Simulation summary

cubic yttria, substitutional Ni impurity at the Y site, Y sublattice position coordinated by 6 O atoms, mean separation 2.28 Å, total spin magnetization 1 μB (charge state -2), 0 μB (charge state -3), metastable state of the -2 defect; HISS (remark: it has rearranged away from the named sites; a lower electronic state was found; such values missed their lab check); relaxation energy in charge state -2, from the equilibrium geometry of charge state -3 1.23 eV; Huang–Rhys factor on the q = -2 potential energy surface, starting from the q = -3 structure 52; effective phonon energy ħΩ in charge state -2, along the -2/-3 configuration coordinate 20 meV; relaxation energy in charge state -3, from the equilibrium geometry of charge state -2 1.43 eV; Huang–Rhys factor on the q = -3 potential energy surface, starting from the q = -2 structure 46; effective phonon energy ħΩ in charge state -3, along the -2/-3 configuration coordinate 27 meV
2H-WSe2 (P63/mmc), vacancy of W, net spin 2 μB at charge -2 and 1 μB at charge -3; DD-r²SCAN (remark: the spin is unsure; an unsure charge correction; such values missed their lab check); relaxation energy in charge state -2, from the equilibrium geometry of charge state -3 0.07 eV; Huang–Rhys factor on the q = -2 potential energy surface, starting from the q = -3 structure 5.9; effective phonon energy ħΩ in charge state -2, along the -2/-3 configuration coordinate 11 meV; relaxation energy in charge state -3, from the equilibrium geometry of charge state -2 0.05 eV; Huang–Rhys factor on the q = -3 potential energy surface, starting from the q = -2 structure 4.2; effective phonon energy ħΩ in charge state -3, along the -2/-3 configuration coordinate 11 meV
wurtzite gallium nitride, defect pair of the N vacancy and a substitutional Fe impurity at the Ga site, net spin moment: 5 μB for charge +3, 4 μB for charge +2, metastable defect configuration for charge +2; HISS (remark: such values missed their lab check); relaxation energy in charge state +3, from the equilibrium geometry of charge state +2 0.74 eV; Huang–Rhys factor on the q = +3 potential energy surface, starting from the q = +2 structure 30; effective phonon energy ħΩ in charge state +3, along the +3/+2 configuration coordinate 21 meV; relaxation energy in charge state +2, from the equilibrium geometry of charge state +3 1.21 eV; Huang–Rhys factor on the q = +2 potential energy surface, starting from the q = +3 structure 45; effective phonon energy ħΩ in charge state +2, along the +3/+2 configuration coordinate 25 meV
wurtzite aluminum nitride (P6₃mc), defect pair of H at an interstitial site and a substitutional Ti impurity at the Al site, net spin moment: 1 μB for charge +1, 0 μB for charge 0, metastable defect configuration for charge 0; HISS (remark: one charge is never the lowest (negative U); a lower electronic state was found; such values missed their lab check); relaxation energy in charge state +1, from the equilibrium geometry of charge state 0 0.84 eV; Huang–Rhys factor on the q = +1 potential energy surface, starting from the q = 0 structure 11; effective phonon energy ħΩ in charge state +1, along the +1/0 configuration coordinate 65 meV; relaxation energy in charge state 0, from the equilibrium geometry of charge state +1 0.79 eV; Huang–Rhys factor on the q = 0 potential energy surface, starting from the q = +1 structure 11; effective phonon energy ħΩ in charge state 0, along the +1/0 configuration coordinate 61 meV
A-lanthana, substitutional Fe impurity at the La site, spin magnetic moments of 6 and 5 μB in charge states +1 and 0, respectively; DD-r²SCAN (remark: such values missed their lab check); relaxation energy in charge state +1, from the equilibrium geometry of charge state 0 1.06 eV; Huang–Rhys factor on the q = +1 potential energy surface, starting from the q = 0 structure 38; effective phonon energy ħΩ in charge state +1, along the +1/0 configuration coordinate 23 meV; relaxation energy in charge state 0, from the equilibrium geometry of charge state +1 1.19 eV; Huang–Rhys factor on the q = 0 potential energy surface, starting from the q = +1 structure 40; effective phonon energy ħΩ in charge state 0, along the +1/0 configuration coordinate 25 meV
beta-Ga2O3 (C2/m), P on O's site, on the O site with 3 Ga neighbours at a mean 1.91 Å, net spin 1 μB at charge 0 and 0 μB at charge -1; DFT-r2SCAN (remark: one charge is never the lowest (negative U); such values missed their lab check); relaxation energy in charge state 0, from the equilibrium geometry of charge state -1 0.99 eV; Huang–Rhys factor on the q = 0 potential energy surface, starting from the q = -1 structure 32; effective phonon energy ħΩ in charge state 0, along the 0/-1 configuration coordinate 25 meV; relaxation energy in charge state -1, from the equilibrium geometry of charge state 0 1.05 eV; Huang–Rhys factor on the q = -1 potential energy surface, starting from the q = 0 structure 32; effective phonon energy ħΩ in charge state -1, along the 0/-1 configuration coordinate 27 meV
BN (F-43m), vacancy of B, net spin 2 μB at charge -1 and 1 μB at charge -2; HISS (remark: such values missed their lab check); relaxation energy in charge state -1, from the equilibrium geometry of charge state -2 0.59 eV; Huang–Rhys factor on the q = -1 potential energy surface, starting from the q = -2 structure 5.2; effective phonon energy ħΩ in charge state -1, along the -1/-2 configuration coordinate 101 meV; relaxation energy in charge state -2, from the equilibrium geometry of charge state -1 0.63 eV; Huang–Rhys factor on the q = -2 potential energy surface, starting from the q = -1 structure 5.2; effective phonon energy ħΩ in charge state -2, along the -1/-2 configuration coordinate 113 meV
B3 aluminum arsenide, Al vacancy, spin magnetic moments of 1 and 0 μB in charge states -2 and -3, respectively; DFT-r2SCAN (remark: from an extrapolated curve; such values missed their lab check); relaxation energy in charge state -2, from the equilibrium geometry of charge state -3 0.25 eV; Huang–Rhys factor on the q = -2 potential energy surface, starting from the q = -3 structure 15
rutile TiO2 (P42/mnm), Ru on Ti's site, net spin 2 μB at charge +2 and 3 μB at charge +1; DFT-HSE06 (remark: depends on the cell's size; such values missed their lab check); relaxation energy in charge state +2, from the equilibrium geometry of charge state +1 0.73 eV; Huang–Rhys factor on the q = +2 potential energy surface, starting from the q = +1 structure 20; effective phonon energy ħΩ in charge state +2, along the +2/+1 configuration coordinate 28 meV; relaxation energy in charge state +1, from the equilibrium geometry of charge state +2 0.97 eV; Huang–Rhys factor on the q = +1 potential energy surface, starting from the q = +2 structure 27; effective phonon energy ħΩ in charge state +1, along the +2/+1 configuration coordinate 29 meV
beta-silicon nitride, defect pair of H at an interstitial site and a substitutional O impurity at the N site, at the N site with 3 Si neighbors (average distance 1.73 Å), spin moment 0 μB in the +2 charge state and 1 μB in the +1 charge state; DFT-HSE06 (remark: one charge is never the lowest (negative U); the pair isn't bound at some charges; from an extrapolated curve; such values missed their lab check); relaxation energy in charge state +1, from the equilibrium geometry of charge state +2 1.92 eV; Huang–Rhys factor on the q = +1 potential energy surface, starting from the q = +2 structure 44
α-aluminum oxide (R-3c), defect pair of the O vacancy and a substitutional Ge impurity at the Al site, spin magnetic moments of 1 and 0 μB in charge states +2 and +1, respectively; DFT-HSE06 (remark: one charge is never the lowest (negative U); such values missed their lab check); relaxation energy in charge state +2, from the equilibrium geometry of charge state +1 1.87 eV; Huang–Rhys factor on the q = +2 potential energy surface, starting from the q = +1 structure 46; effective phonon energy ħΩ in charge state +2, along the +2/+1 configuration coordinate 35 meV; relaxation energy in charge state +1, from the equilibrium geometry of charge state +2 1.80 eV; Huang–Rhys factor on the q = +1 potential energy surface, starting from the q = +2 structure 53; effective phonon energy ħΩ in charge state +1, along the +2/+1 configuration coordinate 29 meV
rutile GeO2 (P42/mnm), vacancy of O, net spin 1 μB at charge +1 and 0 μB at charge 0; DFT-r2SCAN (remark: one charge is never the lowest (negative U); such values missed their lab check); relaxation energy in charge state +1, from the equilibrium geometry of charge state 0 1.28 eV; Huang–Rhys factor on the q = +1 potential energy surface, starting from the q = 0 structure 32; effective phonon energy ħΩ in charge state +1, along the +1/0 configuration coordinate 33 meV; relaxation energy in charge state 0, from the equilibrium geometry of charge state +1 1.04 eV; Huang–Rhys factor on the q = 0 potential energy surface, starting from the q = +1 structure 24; effective phonon energy ħΩ in charge state 0, along the +1/0 configuration coordinate 35 meV
4H-SiC (P63mc), P on C's site next to P on Si's site, on the hexagonal site of C and the quasi-cubic site of Si, net spin 0 μB at charge +2 and 1 μB at charge +1; HISS (remark: one charge is never the lowest (negative U); the pair isn't bound at some charges; from an extrapolated curve; such values missed their lab check); relaxation energy in charge state +1, from the equilibrium geometry of charge state +2 0.52 eV; Huang–Rhys factor on the q = +1 potential energy surface, starting from the q = +2 structure 10
InGaZnO4 (P2/m), Hf on In's site next to W on In's site, with its cations ordered, on the In site with 6 O neighbours at a mean 2.19 Å and the In site with 6 O neighbours at a mean 2.19 Å, net spin 1 μB at charge +3 and 2 μB at charge +2, in a metastable form at charge +2; DFT-r2SCAN (remark: the pair isn't bound at some charges; from an extrapolated curve; such values missed their lab check); relaxation energy in charge state +2, from the equilibrium geometry of charge state +3 0.79 eV; Huang–Rhys factor on the q = +2 potential energy surface, starting from the q = +3 structure 30
alpha-quartz SiO2 (P3221), Al on Si's site next to Sn on Si's site, net spin 1 μB at charge 0 and 0 μB at charge -1; HISS (remark: the pair isn't bound at some charges; such values missed their lab check); relaxation energy in charge state 0, from the equilibrium geometry of charge state -1 1.31 eV; Huang–Rhys factor on the q = 0 potential energy surface, starting from the q = -1 structure 35; effective phonon energy ħΩ in charge state 0, along the 0/-1 configuration coordinate 30 meV; relaxation energy in charge state -1, from the equilibrium geometry of charge state 0 1.56 eV; Huang–Rhys factor on the q = -1 potential energy surface, starting from the q = 0 structure 36; effective phonon energy ħΩ in charge state -1, along the 0/-1 configuration coordinate 37 meV
sinoite (disilicon dinitride oxide), substitutional Cr impurity at the Si site, spin magnetic moments of 3 and 4 μB in charge states -1 and -2, respectively; HISS (remark: such values missed their lab check); relaxation energy in charge state -1, from the equilibrium geometry of charge state -2 1.08 eV; Huang–Rhys factor on the q = -1 potential energy surface, starting from the q = -2 structure 18; effective phonon energy ħΩ in charge state -1, along the -1/-2 configuration coordinate 53 meV; relaxation energy in charge state -2, from the equilibrium geometry of charge state -1 1.03 eV; Huang–Rhys factor on the q = -2 potential energy surface, starting from the q = -1 structure 19; effective phonon energy ħΩ in charge state -2, along the -1/-2 configuration coordinate 47 meV